Calculated properties

When ZrTiInAl (P4mm) is calculated with DFT (r2SCAN), the PDOS(E_F) of zirconium 4d orbitals per eV per atom of Zr is 0.93, the PDOS(E_F) of titanium 3d orbitals per eV per atom of Ti is 1.34, the PDOS(E_F) of indium 5s orbitals per eV per atom of In is 0.016, the PDOS(E_F) of indium 5p orbitals per eV per atom of In is 0.23 and the PDOS(E_F) of aluminum 3p orbitals per eV per atom of Al is 0.16.